First-principles data

Crystal, Space group, Theory, Theoretical density [g/cc], Formation energy ΔE_cp relative to the most competing phases [meV/atom], E_coh [eV per atom]
Sb3AsS4Br3Cl, P1, r2SCAN+rVV10, 4.43, 13, 2.94